Calculated properties

compound	space group	method	result
Sr₂IrPtCN	F222	DFT (PBEsol)	B0 107 GPa
Mg4CdZnO6	P2/m	PBEsol+D3(BJ)	hole conductivity effective mass (directional harmonic mean) 1.070 m_0